Simulation summary

crystal; method; remark; energy of adsorption from the free atom (negative for stable adsorption) [eV]
F/1T-PtSe₂ monolayer (single adatom); rev-vdW-DF2; not checked against measurements; -2.412